GeSiO<sub>4</sub> (space group C2, #5), -1% biaxial strain in the (001) plane; PBEsol; d<sub>max</sub> from Si to its first coordination shell: 1.634 Å; out-of-plane strain normal to (001): 0.255 %
TiZrGe<sub>2</sub>Si<sub>2</sub> (space group P2, #3); SCAN; calculated energy gap: 0.00 eV